Calculated properties

Compound, Functional, Remark, Log10 of the rate per molecule in s⁻¹ under 100 Pa of the co-reactant (200 °C), Log10 of the rate per molecule in s⁻¹ under 100 Pa of the co-reactant (300 °C), Log10 of the rate per molecule in s⁻¹ under 100 Pa of the co-reactant (400 °C)
gas-phase reaction Y(OMe)3 + NH3 → Y(NH2)(OMe)2 + MeOH, transition-state theory on r²SCAN-D4//ωB97M-V, not checked against measurements; the saddle lies below the separated products; the reactants first form a complex; the barrier from the reactants' complex may be much higher, -1.3, 0.3, 1.4
the gas-phase reaction TaMe5 + H2O → TaMe4(OH) + CH4, transition-state theory on r²SCAN-D4//PBE0-D3(BJ), not checked against measurements; the barrier from the reactants' complex may be much higher, 1.5, 1.6, 1.6